Task: estimate the rev-vdW-DF2 result for As$_{2}$SeTe$_{2}$ (P2$_{1}$).
Answer: mass density 5.64 g/cm3 and decomposition energy (negative if stable) 71 meV atom⁻¹

Q: What does r²SCAN give for GeNaSi$_{5}$ (Pnma)?
A: The mass density is 2.88 g/cm3, the decomposition energy (negative if stable) is 105 meV atom⁻¹, the crystal binding energy relative to isolated atoms is 4.00 eV/atom and the density of states at the Fermi energy is 0.27 per eV per atom.

Task: estimate the r²SCAN result for BrClGe (P3m1).
Answer: mass density 3.60 g/cm3 and decomposition energy (negative if stable) 61 meV atom⁻¹

Task: estimate the r²SCAN result for TiIr2Zn (Fm-3m).
Answer: mass density 14.70 g/cm3, decomposition energy (negative if stable) -114 meV atom⁻¹, crystal binding energy relative to isolated atoms 5.90 eV/atom and density of states at the Fermi energy 0.08 per eV per atom

Q: What does r²SCAN+rVV10 give for ordered CdSb$_{0.5}$As$_{0.5}$ (Pca2$_{1}$)?
A: The mass density is 6.70 g/cm3 and the decomposition energy (negative if stable) is 5 meV atom⁻¹.

Q: What does r²SCAN give for Bi2Ir2O7 (Imma)?
A: The mass density is 11.01 g/cm3, the decomposition energy (negative if stable) is 45 meV atom⁻¹, the crystal binding energy relative to isolated atoms is 4.58 eV/atom and the density of states at the Fermi energy is 0.35 per eV per atom.

Q: What does r²SCAN give for Co$_{8}$Fe$_{4}$Ga$_{3}$Si (R-3m)?
A: The mass density is 8.58 g/cm3, the decomposition energy (negative if stable) is -2 meV atom⁻¹, the crystal binding energy relative to isolated atoms is 4.66 eV/atom and the density of states at the Fermi energy is 0.23 per eV per atom.

Q: What does r²SCAN give for Co$_{2}$I$_{5}$Mg$_{2}$Ti$_{9}$ (P-4m2)?
A: The mass density is 4.39 g/cm3, the decomposition energy (negative if stable) is 61 meV atom⁻¹, the crystal binding energy relative to isolated atoms is 3.92 eV/atom and the density of states at the Fermi energy is 0.51 per eV per atom.

Task: estimate the r²SCAN result for BaSi7P10 (P1).
Answer: mass density 2.88 g/cm3, decomposition energy (negative if stable) -41 meV atom⁻¹ and crystal binding energy relative to isolated atoms 4.19 eV/atom

Task: estimate the r²SCAN+rVV10 result for GaGe$_{3}$Ru$_{4}$ (P4/mmm).
Answer: mass density 10.68 g/cm3, decomposition energy (negative if stable) 9 meV atom⁻¹, crystal binding energy relative to isolated atoms 5.55 eV/atom and density of states at the Fermi energy 0.21 per eV per atom

Q: What does r²SCAN give for Sr2Th5V8O32 (P-4)?
A: The mass density is 5.99 g/cm3, the decomposition energy (negative if stable) is 11 meV atom⁻¹ and the crystal binding energy relative to isolated atoms is 6.63 eV/atom.

Q: What does r²SCAN give for ordered Ge$_{0.9}$Si$_{0.1}$ (I-4)?
A: The mass density is 5.03 g/cm3, the decomposition energy (negative if stable) is 3 meV atom⁻¹ and the crystal binding energy relative to isolated atoms is 3.96 eV/atom.

Task: estimate the r²SCAN result for zincblende Sn$_{0.5}$Si$_{0.5}$.
Answer: mass density 4.48 g/cm3 and crystal binding energy relative to isolated atoms 3.81 eV/atom

Q: What does r²SCAN give for N$_{4}$Nb$_{2}$ScZr (R-3m)?
A: The mass density is 7.05 g/cm3, the decomposition energy (negative if stable) is 124 meV atom⁻¹, the crystal binding energy relative to isolated atoms is 6.85 eV/atom and the density of states at the Fermi energy is 0.33 per eV per atom.

Q: What does r²SCAN give for chalcopyrite MgSiP2 (I-42d)?
A: The mass density is 2.28 g/cm3, the decomposition energy (negative if stable) is -77 meV atom⁻¹ and the crystal binding energy relative to isolated atoms is 3.81 eV/atom.
Measurements on it find a density of 2.3 g/cm³ (chalcopyrite, 298 K, X-ray).

Task: estimate the r²SCAN result for GeN$_{2}$Si$_{2}$ (Cmc2$_{1}$).
Answer: mass density 3.65 g/cm3, decomposition energy (negative if stable) 192 meV atom⁻¹ and crystal binding energy relative to isolated atoms 5.26 eV/atom

Task: estimate the r²SCAN result for Hg$_{2}$O$_{8}$Si$_{3}$ (P2$_{1}$/c).
Answer: mass density 5.01 g/cm3, decomposition energy (negative if stable) 41 meV atom⁻¹ and crystal binding energy relative to isolated atoms 5.07 eV/atom

Task: estimate the r²SCAN result for LuGaAl (P-6m2) (no spin).
Answer: mass density 7.90 g/cm3, crystal binding energy relative to isolated atoms 4.17 eV/atom and density of states at the Fermi energy 0.322 per eV per atom

Task: estimate the r²SCAN result for CoGaV$_{6}$ (P-4m2).
Answer: mass density 7.03 g/cm3, decomposition energy (negative if stable) 24 meV atom⁻¹, crystal binding energy relative to isolated atoms 4.64 eV/atom and density of states at the Fermi energy 0.86 per eV per atom

Task: estimate the r²SCAN result for MoN$_{6}$Si$_{2}$Ti$_{2}$ (P6$_{3}$/mmc).
Answer: mass density 4.91 g/cm3, decomposition energy (negative if stable) 178 meV atom⁻¹, crystal binding energy relative to isolated atoms 6.05 eV/atom and density of states at the Fermi energy 0.29 per eV per atom

Q: What does r²SCAN give for In$_{19}$Pt$_{8}$Sc$_{3}$ (P6$_{3}$/mmc) (non-spin-polarized)?
A: The mass density is 9.86 g/cm3, the crystal binding energy relative to isolated atoms is 4.01 eV/atom and the density of states at the Fermi energy is 0.34 per eV per atom.

Q: What does r²SCAN+U give for Mo$_{2}$O$_{7}$Y$_{2}$ (I4$_{1}$/a)?
A: The mass density is 5.86 g/cm3 and the decomposition energy (negative if stable) is -24 meV atom⁻¹.

Task: estimate the r²SCAN result for DyPaNi₂B₈ (dysprosium protactinium nickel boride) (#44).
Answer: mass density 8.27 g/cm3, decomposition energy (negative if stable) 7 meV atom⁻¹ and density of states at the Fermi energy 0.36 per eV per atom

Task: estimate the r²SCAN result for scandium niobate (P-42$_{1}$m) (non-spin-polarized).
Answer: mass density 4.71 g/cm3 and crystal binding energy relative to isolated atoms 6.97 eV/atom